Computed values

* half-Heusler LiZnAs(111) surface [F-43m, #216]: r2SCAN+rVV10 (remark: may be polar) surface formation energy 0.8 J/m2
* titanium oxide Ti8O13 [R-3, #148]: Boltzmann equation in r2SCAN relative coherence contribution to the lattice thermal conductivity at 300 K (BTE, r2SCAN) 27.00 %, ratio of maximum to minimum directional lattice thermal conductivity at 300 K from the Boltzmann transport equation with the r2SCAN functional 1.13, 300 K lattice thermal conductivity (LTC) in the lowest-κ direction from r2SCAN Boltzmann transport calculations 2.48 W/mK, mean relative phonon linewidth at 300 K (BTE, r2SCAN) 4.50 %, mean phonon thermal conductivity at 300 K calculated with the r2SCAN functional 2.6 W/mK
* rubidium sodium chromium oxide RbNaCrO4 [P31c, #159]: DFT-r2SCAN V/N 18 Å³/atom
* scandium indium telluride ScInTe3 [C2/m, #12]: DFT-r2SCAN density 5.34 g/cm^3, energy above the lowest-energy combination of other phases 62 meV per atom, cohesive energy 3.53 eV per atom
* Hf6CN2 [P-31m]: DFT-r2SCAN modulus of elasticity in shear 46 GPa, Young's modulus 127 GPa
* gallium titanium nitride GaTi3N2 [P63/mmc, #194]: DFT-r2SCAN bulk modulus B0 195 GPa
* cesium magnesium iodide Cs4MgI6 [Im-3m, #229]: DFT-HSE06 calculated smallest direct gap 4.45 eV, calculated band gap with SOC 4.10 eV
* chalcopyrite-type ZnSnP2: DD-RSH-CAM with spin-orbit coupling calculated DD-RSH-CAM direct–fundamental gap difference Eg,dir − Eg 0.00 eV